Computed values

Task: estimate the r²SCAN result for Sc$_{4}$Mg$_{3}$Ag$_{3}$ (#65).
Answer: formation energy per atom -0.1 eV per atom

Task: estimate the r²SCAN result for K3OsNb2O9 (P-3m1).
Answer: magnetic moment 0.0 μB/atom

Q: What does HSE06+D3 give for Cu$_{3}$PdSbSe$_{5}$ (#19)?
A: The formation energy per atom is -0.2 eV per atom.

Q: What does r²SCAN give for Na$_{2}$OsF$_{7}$ (#1)?
A: The formation energy per atom is -2.4 eV per atom.